Crystal & Symmetry & Theory & Remark & Atomic volume [Å3/atom] \\
\hline
Na$_{2}$TiTeO$_{6}$ & R3 & r2SCAN & - & 12.3 \\
ruthenium palladium nickel boride (RuPdNi$_{2}$B$_{2}$) & Fmm2 & PBEsol & - & 10.0 \\
Fe$_{2}$Ga intermetallic & P2$_{1}$/m & PBEsol & doubtful: it relaxed to a cell whose proportions differ from the given one's by over 8% & 11.8 \\
Y3Ru2Ni & P4/mmm & PET-OMat-S (machine-learned potential) & - & 19.6 \\